Computed values

HSE06+D3 gives beta-acetonitrile (C2H3N) (Cmc21) (at 2 GPa) a CBM effective mass of 1.03 m0. HSE06+D3 gives C₁₀H₃Br₂Cl₂IN₂ (P1) (at 2 GPa) a CBM effective mass of 2.87 m0. HSE06+D3 predicts that C₅H₁₃Cl₃N₂Cd (P2₁) has a CBM effective mass of 1.16 m0. DFT-r2SCAN gives NiCs₂Br₅ (P4/mmm) (remark: doubtful) a CBM effective mass of 1.87 m0.